GW (G0W0@HSE06) gives GaAl3P3As (space group Pm) a calculated band gap of 2.49 eV.

hybrid DFT (HSE06) predicts that ordered In0.75Al0.25N (space group P-43m) (+2% biaxial strain in the (001) plane) has a calculated band gap of 1.41 eV.

DFT-PBEsol gives BeZnPbSiAs4 (space group I-4) a calculated band gap of 0.00 eV.

GW (G0W0@r2SCAN) gives Cs2RbGaF6 (space group Fm-3m) a calculated band gap of 10.10 eV.

hybrid DFT (HSE06) gives Hf2ZrTaTi8 (space group C2/m) a calculated band gap of 0.00 eV.

evGW@r2SCAN gives BeZn3Se4 (space group Pm) a calculated band gap of 3.57 eV.

As measured, unstrained VGa (phase not stated) has a band gap of 0 eV (a metal, no gap). hybrid DFT (HSE06) gives VGa (space group Cmcm) (-0.75% biaxial strain in the (001) plane) a calculated band gap of 0.00 eV.

DFT (LDA) gives Cs2CdS2 (space group Ibam) (-0.8% biaxial strain in the (010) plane) a calculated band gap of 2.26 eV.

DFT (LDA) gives MgZrZn2 (space group Amm2) a calculated band gap of 0.00 eV.

In the lab, ZnSiAs2 (chalcopyrite, I-42d) at ambient pressure shows a band gap of 1.7 eV (300 K, direct). DFT (r2SCAN) gives ZnSiAs2 (space group R3m) (at 1.5 GPa) a calculated band gap of 0.00 eV.

DFT (LDA) gives Sr2ZnPbTe4 (space group P2/m) a calculated band gap of 0.37 eV.

HSE06+D3(BJ) predicts that Bi4Se4I3Br (space group Cm) has a calculated band gap of 1.79 eV.

HISS predicts that Cu2AlBS4 (space group I-4) (+1.6% biaxial strain in the (001) plane) has a calculated band gap of 3.41 eV.

hybrid DFT (HSE06) gives B4CO4 (space group I-4) (at 2.5 GPa) a calculated band gap of 7.04 eV.

DSH predicts that KHf2N3 (space group P-3m1) has a calculated band gap of 3.08 eV.

hybrid DFT (HSE06) predicts that BaCO3 (space group Ama2) has a calculated band gap of 6.00 eV.

DFT-PBEsol predicts that MgCdSn2P2As2 (space group P1) (+3% uniaxial strain along [100], other dimensions held) has a calculated band gap of 0.27 eV.

DD-r2SCANH+SOC predicts that Cs4RbCuO2Te (space group P4/mmm) (on the lattice of Cs4RbCuO2Se) has a calculated band gap of 3.12 eV.

DFT (LDA) gives AlHfPtPd (space group F-43m) a calculated band gap of 0.00 eV.

r2SCAN+SOC predicts that Sc4Ga3Si5 (space group Cm) has a calculated band gap of 0.00 eV.

hybrid DFT (HSE06) predicts that orthorhombic InVO4 has a calculated band gap of 4.66 eV.

hybrid DFT (HSE06) predicts that Cu2CdGeTe4 (space group I-42m) (-1.6% uniaxial strain along [001]) has a calculated band gap of 0.72 eV.

DFT (LDA) gives Ba2ZnCd3Ge4 (space group C222) a calculated band gap of 0.00 eV.

TM gives BaMnGe (space group P4/nmm) a calculated band gap of 0.00 eV.